Simulation summary

At the DFT-HSE06 level, CaLu2Hf4N4S6 (Pm) (no spin) shows a formation energy of -1.89 eV per atom. At the DFT-r2SCAN level, ScCu$_4$Be (P$\bar{6}$m2, no. 187) shows a formation energy of -0.12 eV per atom. At the DFT (LDA) level, BiGaO$_3$ (Cm, no. 8) (compare: mixture) shows a volume in LDA of 12.43 Å³ per atom and a formation energy in LDA of -1.825 eV per atom. At the DFT-HSE06 level, KCuHgS$_2$ (I$\bar{4}$m2, no. 119) shows a computed least direct gap of 1.52 eV. According to DFT-r2SCAN, IrPb (P6/mmm) has a formation energy of 0.26 eV per atom. At the DFT-r2SCAN level, VFe2Ni (F-43m) shows a volume of 11.9 Å³ per atom. According to DFT-HSE06, BaAuF (P4/nmm, no. 129) has a net magnetic moment of 0.00 μB per atom. At the r2SCAN+D4 level, N$_2$H$_8$S$_2$O$_5$ (P1, no. 1) (no spin) shows a density of 1.84 g/cm³. At the r2SCAN+U (U by linear response) level, Ba$_5$Mn$_2$Te$_2$F$_{10}$ (R$\bar{3}$m, no. 166) (element: Mn) shows a band gap by r2SCAN+U, with its own U and no V of 2.37 eV. At the mBJ level, Cr$_2$V$_3$Se$_6$ (R3, no. 146) shows a computed excess of the least direct gap over the band gap in mBJ of 0.01 eV. At the DFT-HSE06 level, monoclinic As$_2$Te$_3$ shows a computed band gap of 0.76 eV. In the lab, it shows a band gap of 1.0 eV (298 K). At the DFT-r2SCAN level, SrRe$_4$P$_2$ (Cmmm, no. 65) shows a volume of 16.9 Å³ per atom. At the DFT-r2SCAN level, TmPtSn (P$\bar{6}$2m, no. 189) (remark: 4f moments left out) shows a net magnetic moment of 0.00 μB per atom. According to r2SCAN+U, CuSc$_2$TiO$_6$ (P2$_1$/c, no. 14) has a density of 4.78 g/cm³ and an energy above competing phases of 60 meV/atom. According to DFT-r2SCAN, Fe$_2$GeN$_3$ (Cmc2$_1$, no. 36) has a density of 5.53 g/cm³, an energy above competing phases of 51 meV/atom, a cohesive energy of 4.70 eV/atom and a states at Fermi level of 0.28 per eV per atom. According to DFT-r2SCAN, Zr$_3$Pt$_4$ (R$\bar{3}$, no. 148) has a formation energy of -1.16 eV per atom. At the DFT-r2SCAN level, NaAuO$_2$ (C2/m, no. 12) shows a formation energy of -0.90 eV per atom. At the DFT-HSE06 level, LaCoO$_3$ (Pm, no. 6) shows a computed least direct gap of 2.48 eV and a density of 5.92 g/cm³. Experiment gives LaCoO3 (R-3c) a density of 7280 kg/m³ (298 K, from lattice constants). Experiment gives LaCoO3 (perovskite, R-3c) a band gap of 0.8 eV (approximate value). At the r2SCAN+U level, Ba$_2$NiTcO$_6$ (P6$_3$mc, no. 186) shows a net magnetic moment of 0.30 μB per atom. According to DFT-PBE, cubic perovskite BaVO$_3$ has a formation energy of -2.66 eV per atom. According to DFT-PBE, Fe2CoP (I-4) has a largest atomic moment of 2.27 μB, a magnetisation of 1.28 T, a size of the spin polarisation at Fermi level of 48 % and a lead of parallel spins over the best other order of 66 meV per magnetic atom. According to DFT-PBEsol, Zr$_2$CuAs$_2$ (P6$_3$/mmc, no. 194) has a net magnetic moment of 0.00 μB per atom. According to r2SCAN0, β-BeO has a computed least direct gap of 10.60 eV and a density of 2.97 g/cm³. Experiment gives it a density of 2.69 g/cm³ (rutile, high-temperature form, above about 2050 C). Experiment gives BeO (wurtzite, P63mc) a band gap of 10.59 eV. According to r2SCAN with spin-orbit coupling in second variation, Mn2BiSb (P-6m2) has an anisotropy constant K in r2SCAN of 2.47 MJ/m³, an anisotropy energy per magnetic atom in r2SCAN of 0.711 meV and an orbital moment of the most magnetic atom in r2SCAN of 0.042 μB.